Calculated properties

RhCo7 (space group Fm-3m), on the lattice of RhCu7 by DFT-HSE06 -> theoretical E_gap 0.0 eV